| Formula | Space group | System | Functional | Atomic volume [A^3/atom] |
|---|---|---|---|---|
| trigonal GaAl | P$\bar{3}$m1, #164 | (0001) plane strained biaxially by +3.6% | PET-MAD-S 1.6 (machine-learned potential) | 17.1 |